LAK ΔSCF on r2SCAN geometries run on amorphous In-Ga-Zn-O (In:Ga:Zn = 3:1:1), O atom (neighbours Ga at 1.90 Å (which has 5 O), In at 2.17 Å (6 O), In at 2.23 Å (4 O), In at 2.41 Å (5 O); 2.73 Å from the defect) at interstitial H (charge -1; as H on metal; nearest metals Zn at 1.7 Å, In at 1.8 Å, Zn at 2.8 Å, Ga at 3.1 Å and In at 3.2 Å) (remark: not checked against measurements; a learned potential made the glass; usually not the lowest form at this charge; without the cell's charged background, about 0.2 eV higher per unit of positive charge) finished: core-level O 1s binding-energy shift (relative to its element's mean in the defect-free film) = -0.03 eV
r2SCAN ΔSCF run on a-In2O3, O atom (neighbours In at 2.09 Å (which has 6 O), In at 2.12 Å (6 O), In at 2.16 Å (6 O), In at 2.26 Å (6 O)), defect-free quenched configuration #6 (remark: not checked against measurements; a learned potential made the glass) finished: core-level O 1s binding-energy shift (relative to its element's mean in the defect-free film) = -0.09 eV
HSE06 ΔSCF on r2SCAN geometries run on amorphous In-Ga-Zn oxide (In:Ga:Zn = 1:4:1), O atom (neighbours Ga at 1.80 Å (which has 4 O), Ga at 2.03 Å (3 O), In at 2.11 Å (5 O); 3.17 Å from the defect) at an O vacancy (charge 0; the missing O was bonded to 1 In and 3 Ga; nearest metals Ga at 1.5 Å, Ga at 2.0 Å, Ga at 2.4 Å, In at 2.5 Å and Ga at 3.2 Å) (remark: not checked against measurements; a learned potential made the glass) finished: core-level O 1s binding-energy shift (relative to its element's mean in the defect-free film) = -0.29 eV
HSE06 ΔSCF run on a-Al2O3/bixbyite In2O3(001), O atom (bonded to 1 Hf at 2.07 Å and 3 In at 2.15 to 2.41 Å; bonded to the added Hf; 2.4 Å into the bixbyite In2O3 from the interface) at Hf on In's site with added H (charge +2; 3.6 Å into the bixbyite In2O3 from the interface) in a stack (remark: atoms' shifts narrowly missed their lab check; one small model of the interface) finished: core-level O 1s binding-energy shift (relative to the same atom without the defect) = 0.94 eV
r2SCAN ΔSCF on HSE06 geometries run on SiO2/4H-SiC(1-100) interface, O atom (bonded to 3 Si at 1.75 to 1.80 Å; 4.4 Å from the defect's centre; 2.8 Å into the amorphous SiO2 from the interface) at an O vacancy (charge +2; 5.4 Å into the amorphous SiO2 from the interface) in a stack (remark: atoms' shifts narrowly missed their lab check; one small model of the interface) finished: core-level O 1s binding-energy shift (relative to the mean line inside the amorphous SiO2 without the defect) = 2.89 eV
HSE06 ΔSCF on r2SCAN geometries run on amorphous ternary oxide containing gallium and zinc in a mole ratio of 1 to 1, O atom (neighbours Zn at 1.93 Å (which has 4 O), Ga at 1.95 Å (4 O), Zn at 2.07 Å (4 O), Zn at 2.16 Å (4 O)), defect-free quenched configuration #8 (remark: not checked against measurements; a learned potential made the glass) finished: core-level O 1s binding-energy shift (relative to its element's mean in the defect-free film) = 0.15 eV
r2SCAN ΔSCF on HSE06 geometries run on a-Hf0.5Zr0.5O2 on a-SiO2, O atom (bonded to 2 Hf at 2.04 to 2.21 Å and 1 Zr at 2.06 Å; 5.1 Å from the defect's centre; 2.8 Å into the amorphous Hf0.5Zr0.5O2 from the interface) at an O vacancy (charge -2; 5.6 Å into the amorphous Hf0.5Zr0.5O2 from the interface) in a stack (remark: atoms' shifts narrowly missed their lab check; one small model of the interface; includes a wider rearrangement of the stack) finished: core-level O 1s binding-energy shift (relative to the mean line inside the amorphous Hf0.5Zr0.5O2 without the defect) = -0.41 eV
HSE06 ΔSCF run on a-ZrO2 on a-Al2O3, O atom (bonded to 3 Zr at 2.04 to 2.30 Å; 1.7 Å from the defect's centre; 5.6 Å into the amorphous ZrO2 from the interface) at an O vacancy (charge +2; 5.6 Å into the amorphous ZrO2 from the interface) in a stack (remark: atoms' shifts narrowly missed their lab check; one small model of the interface; includes a wider rearrangement of the stack) finished: core-level O 1s binding-energy shift (relative to the mean line inside the amorphous ZrO2 without the defect) = 0.26 eV
r2SCAN ΔSCF on HSE06 geometries run on SiO2 on (111) silicon (model 2), O atom (bonded to 2 Si at 1.61 to 1.66 Å with an angle of 140°; 3.7 Å from the defect's centre; at the interface) at a Si dangling bond (backed by three Si, a centre of the Pb family) (charge -1; 1.2 Å into the Si from the interface) in a stack (remark: atoms' shifts narrowly missed their lab check; one small model of the interface) finished: core-level O 1s binding-energy shift (relative to the mean line inside the amorphous SiO2 without the defect) = -1.43 eV
r2SCAN ΔSCF on r2SCAN+rVV10 geometries run on clean GaN(10-10), O atom (in C3H7O; bonded to C, and to Ga of the surface) of reacted iPrOH (split into C3H7O (on Ga) and H (on N)), areal coverage of 1.01 per square nanometer (remark: not checked against measurements; other products may be lower) finished: core-level O 1s binding-energy shift (relative to O bonded to H and C in gaseous iPrOH) = -3.23 eV, initial-state part of the O 1s shift (relative to O bonded to H and C in gaseous iPrOH) = -0.70 eV, final-state (screening) part of the O 1s shift (relative to O bonded to H and C in gaseous iPrOH) = -2.53 eV
HSE06 ΔSCF on r2SCAN geometries run on amorphous In-Ga-Zn-O (In:Ga:Zn = 2:1:1), hydroxyl's O at interstitial H (charge -1; with two electrons trapped on metals) (remark: a learned potential made the glass; without the cell's charged background, about 0.2 eV higher per unit of positive charge; most sites may ionize in a larger cell; some sites aren't minima in HSE06; most sites include a lasting rearrangement of the glass; most sites are probably less stable than at charge +1) finished: core-level O 1s binding-energy shift (relative to its element's mean in the defect-free film, mean over the 4 sites where it's bonded to 1 In, 1 Ga and 1 Zn) = 1.83 eV, core-level O 1s binding-energy shift (relative to its element's mean in the defect-free film, mean over the 4 sites where it's bonded to 1 In and 2 Zn) = 0.67 eV
r2SCAN ΔSCF on HSE06 geometries run on a-Al2O3 on a-SiO2, O atom (bonded to 1 H at 0.99 Å and 2 Al at 1.82 to 1.83 Å; bonded to the added H; 4.6 Å into the amorphous Al2O3 from the interface) at an O vacancy with added 2 H (charge +2; 3.0 Å into the amorphous Al2O3 from the interface) in a stack (remark: atoms' shifts narrowly missed their lab check; one small model of the interface) finished: core-level O 1s binding-energy shift (relative to the mean line inside the amorphous Al2O3 without the defect) = 3.41 eV
HSE06 ΔSCF on r2SCAN geometries run on amorphous ternary oxide containing indium and zinc in a mole ratio of 1 to 5, O atom (neighbours Zn at 1.89 Å (which has 4 O), Zn at 1.97 Å (4 O), Zn at 1.98 Å (4 O), Zn at 2.05 Å (4 O)), defect-free quenched configuration #5 (remark: not checked against measurements; a learned potential made the glass) finished: core-level O 1s binding-energy shift (relative to its element's mean in the defect-free film) = 0.13 eV
HSE06 ΔSCF on r2SCAN+rVV10 geometries run on amorphous InGaZnO4 with 6.9 OH per nm², O atom (in C2H7O3Sn; bonded to C and Sn, and to Zn of the surface; accepting an H bond from O) of the adsorbed product of the step O-Sn(OMe)3* + H2O → O-Sn(OH)(OMe)2* + MeOH (earlier: Sn(OMe)4 monomer binds at O-H and loses OMe as MeOH), coverage 0.86 per nm² (remark: not checked against measurements; one small patch, and a learned potential made the glass; the surface is metastable, as it has a lower form; the product may have lower forms) finished: core-level O 1s binding-energy shift (relative to O bonded to C and Sn in gaseous Sn(OMe)4) = -0.82 eV
r2SCAN ΔSCF on r2SCAN+rVV10 geometries run on fully H-terminated diamond(111), one H per top-layer C, O atom (in ClMoO2; bonded to Mo; one of 2 alike) of the adsorbed product of the step C-H* + MoO2Cl2 → C-MoO2Cl* + HCl, areal coverage of 1.14 per square nanometer (remark: not checked against measurements; the product may have lower forms; less sure, as electrons probably drifted into a level that the hole pulls down) finished: core-level O 1s binding-energy shift (relative to O bonded to Mo in gaseous MoO2Cl2) = -3.44 eV, final-state (screening) part of the O 1s shift (relative to O bonded to Mo in gaseous MoO2Cl2) = -2.12 eV
r2SCAN ΔSCF on HSE06 geometries run on atomistic model 2 of the all-amorphous SiO2-on-InGaZnO4 stack, O atom (bonded to 2 Ga at 1.96 to 2.09 Å, 1 Zn at 1.98 Å and 1 In at 2.08 Å; 2.5 Å from the defect's centre; 3.4 Å into the amorphous InGaZnO4 from the interface) at an O vacancy with 2 N in place of 2 O beside it (charge 0; 2.6 Å into the amorphous InGaZnO4 from the interface) in a stack (remark: atoms' shifts narrowly missed their lab check; one small model of the interface; includes a wider rearrangement of the stack; atoms move off their sites) finished: core-level O 1s binding-energy shift (relative to the same atom without the defect) = 0.43 eV
HSE06 ΔSCF on r2SCAN geometries run on amorphous In-Ga-Zn-O (In:Ga:Zn = 3:2:1), O atom (neighbours Ga at 1.84 Å (which has 4 O), In at 2.12 Å (5 O), In at 2.21 Å (6 O); 2.47 Å from the defect) at an O vacancy (charge 0; the missing O was bonded to 2 In and 2 Ga; nearest metals Ga at 1.7 Å, Ga at 1.8 Å, In at 2.0 Å, In at 2.4 Å and In at 3.5 Å) (remark: not checked against measurements; a learned potential made the glass; includes a lasting rearrangement of the glass) finished: core-level O 1s binding-energy shift (relative to its element's mean in the defect-free film) = 0.44 eV
HSE06 ΔSCF on r2SCAN geometries run on amorphous ternary oxide containing gallium and zinc in a mole ratio of 2 to 1, O atom (neighbours Ga at 1.87 Å (which has 4 O), Ga at 1.93 Å (5 O), Zn at 1.94 Å (4 O); 2.36 Å from the defect) at interstitial H (charge -1; as H on metal; nearest metals Ga at 1.5 Å, Zn at 2.2 Å, Ga at 2.7 Å, Ga at 3.2 Å and Zn at 3.7 Å) (remark: not checked against measurements; a learned potential made the glass; usually not the lowest form at this charge; without the cell's charged background, about 0.2 eV higher per unit of positive charge) finished: core-level O 1s binding-energy shift (relative to its element's mean in the defect-free film) = -0.52 eV
HSE06 ΔSCF on r2SCAN geometries run on amorphous ternary oxide containing gallium and zinc in a mole ratio of 1 to 2, random atom, pristine (remark: not checked against measurements; a learned potential made the glass) finished: core-level O 1s binding-energy shift (relative to its element's mean in the defect-free film, mean over the 6 sites where it's bonded to 4 Zn) = -0.12 eV, core-level Zn 2p binding-energy shift (relative to its element's mean in the defect-free film, mean over 14 sites) = 0.11 eV, core-level Zn 2p binding-energy shift (relative to its element's mean in the defect-free film, lowest of 14 sites) = -0.60 eV, core-level Zn 2p binding-energy shift (relative to its element's mean in the defect-free film, highest of 14 sites) = 0.58 eV, scatter (1σ) of the core-level Zn 2p binding-energy shift (over 14 sites) = 0.29 eV, core-level Zn 2p binding-energy shift (relative to its element's mean in the defect-free film, mean over the 9 sites where it's bonded to 4 O) = 0.09 eV
r2SCAN ΔSCF on HSE06 geometries run on ZrO2/SiO2/Si(001), O atom (bonded to 2 Si at 1.60 to 1.68 Å with an angle of 146°; 2.5 Å from the defect's centre; at the Si/SiO2 interface at the channel's upper face) at interstitial H (charge +1; 0.9 Å into the Si from the Si/SiO2 interface at the channel's upper face) in a stack (remark: atoms' shifts narrowly missed their lab check; one small model of the interface) finished: core-level O 1s binding-energy shift (relative to the same atom without the defect) = 0.93 eV
RPBE ΔSCF on r2SCAN+rVV10 geometries run on bare W(110), O atom (bonded to C, and to W of the surface) of intact adsorbed benzaldehyde, coverage 0.88 per nm² (remark: not checked against measurements) finished: core-level O 1s binding-energy shift (relative to O bonded to C in gaseous benzaldehyde, after adding the adsorbate-free surface's work function) = -1.56 eV
PBEsol ΔSCF on r2SCAN+rVV10 geometries run on a-SiO2 with 2.1 OSiMe3/nm² and 2.1 OH/nm², O atom (in C3H6O2; bonded to H and C; donating an H bond to O) of reacted EtCOOH (turned into C4H9O2 (with CH3 from the slab, on Si)), areal coverage of 0.69 per square nanometer (remark: not checked against measurements; one small patch, and a learned potential made the glass; the surface is metastable, as it has a lower form; other products may be lower) finished: core-level O 1s binding-energy shift (relative to O bonded to H and C in gaseous EtCOOH) = -2.69 eV
PBEsol ΔSCF on HSE06 geometries run on amorphous Al2O3 on amorphous InGaZn4O7, added O atom (bonded to 3 In at 2.06 to 2.17 Å; 2.5 Å into the amorphous InGaZn4O7 from the interface) at interstitial O (charge 0; 2.5 Å into the amorphous InGaZn4O7 from the interface) in a stack (remark: atoms' shifts narrowly missed their lab check; one small model of the interface; includes a wider rearrangement of the stack; atoms move off their sites) finished: core-level O 1s binding-energy shift (relative to the mean line inside the amorphous InGaZn4O7 without the defect) = -0.61 eV, initial-state part of the O 1s shift (relative to the mean line inside the amorphous InGaZn4O7 without the defect) = -0.57 eV, final-state (screening) part of the O 1s shift (relative to the mean line inside the amorphous InGaZn4O7 without the defect) = -0.04 eV
r2SCAN ΔSCF run on alpha-Al2O3 [R-3c], C on Al's site next to Hf on Al's site, charge +2, atom: O with 1 C at 1.30 Å and 1 Al at 2.01 Å, 1.3 Å from the defect (remark: such values missed their lab check) finished: core-level O 1s binding-energy shift (relative to the perfect crystal) = 3.15 eV, initial-state part of the O 1s shift (relative to the perfect crystal) = 3.25 eV, final-state (screening) part of the O 1s shift (relative to the perfect crystal) = -0.10 eV